Computed values

r2SCAN predicts that the (001) surface of Ca3Al2Ge2 in Immm has a work function of 2.1 eV.

r2SCAN gives the (110) surface of BIr6Y2 in Fm-3m a work function of 4.2 eV.

r2SCAN predicts that the (110) surface of RhSiTi in Pnma has a work function of 4.2 eV.

r2SCAN predicts that the (310) surface of Be2GaRu2 in P4/mbm has a work function of 4.4 eV.

r2SCAN predicts that the (110) surface of LuAg4 in I4/m has a work function of 4.2 eV.

r²SCAN+rVV10 predicts that the (001) surface of CaScSb in P4/nmm has a work function of 2.3 eV.

r2SCAN gives the (130) surface of ordered Hf0.5Zr2.5Si2 in P4/m a work function of 3.8 eV.

r2SCAN gives the (110) surface of CuTi2 in I4/mmm a work function of 4.0 eV.

r²SCAN+rVV10 gives the (10-10) surface of InMo3Te3 in P63/m a work function of 4.0 eV.

r2SCAN predicts that the (111) surface of L12 InPt3 has a work function of 4.9 eV.

r2SCAN gives the (11-24) surface of niccolite (AsNi) (NM calculation) a work function of 4.9 eV.

PBEsol predicts that the (021) surface of SiY2 in Cmcm has a work function of 2.9 eV.

r2SCAN gives the (101) surface of Sc2Si4Ti3 in Pnma a work function of 3.9 eV.

r²SCAN+rVV10 predicts that the (0001) surface of Ge6InTe8 in R-3 has a work function of 5.2 eV.

RPBE gives the (001) surface of Au4DyPd7 in P-1 a work function of 4.8 eV.

r2SCAN predicts that the (01-11) surface of NZr6 in P-3m1 has a work function of 3.7 eV.